DFT results

Formula & Space group & Case & Theory & Mean density of states in a window of roughly ±0.4 eV centred on E$_F$ [states/eV per atom] & Spin polarisation of the electronic states near the Fermi level [%] & Total spin magnetic moment of the cell [μ_B] & max. atomic spin moment m$_s$ [μ_B] \\
\hline
Fe$_5$Ni$_3$ intermetallic & R3m & Mo$_{Fe}$ center (site 2 of 5), 20% Mo doping & r2SCAN & 0.911 & -51.07 & 13.15 & 2.986 \\